First-principles data

With r²SCAN with HSE06 band edges, we obtain for Zn_Sn in ilmenite-type ZnSnO₃ an unpaired electron count at charge +2 of 0.00, an unpaired electron count at charge 0 of 2, an unpaired electron count at charge -1 of 1 and an unpaired electron count at charge -2 of 0.00.